Simulation summary

| Compound | Case | Method | Remark | Result |
|---|---|---|---|---|
| CNC(CH₂)NC/Co(0001) | - | rev-vdW-DF2 | this method missed its lab check | formation energy (gas-phase references: CH₄, NH₃, H₂) 6.32 eV |
| amorphous InGaZnO4 of low density (5.53 g/cm³) | O atom (neighbours In at 2.03 Å (which has 6 O), In at 2.04 Å (5 O), In at 2.07 Å (5 O); 2.66 Å from the defect) at interstitial H (charge -1; as H on metal; nearest metals In at 1.8 Å, In at 2.1 Å, Zn at 2.9 Å, In at 3.4 Å and In at 3.5 Å) | HSE06 on r2SCAN geometries | such values missed their lab check; a learned potential made the glass; usually not the lowest form at this charge | ¹⁷O QCC (C_Q) 5.36 MHz; quadrupolar asymmetry parameter ηQ 0.39 |